First-principles data

Within r2SCAN, Ca2PF (space group Pmmn) is found to have a compression modulus of 60 GPa.